DFT results

compound	space group	functional	result
BaScON	Pmmn	r²SCAN+rVV10	density 5.35 g/cm³; cohesive energy 5.99 eV/atom
Na2Ca11Mg21Ga2O36	P-3m1	PBE0	density 3.68 g/cm³; energy above competing phases 98 meV/atom
germanium dibromide	Fdd2	r²SCAN+rVV10	density 4.21 g/cm³; cohesive energy 2.89 eV/atom
Mn₈CoPt₇	I4/mmm	r²SCAN	density 13.44 g/cm³; cohesive energy 5.05 eV/atom; states at Fermi level 0.30 per eV per atom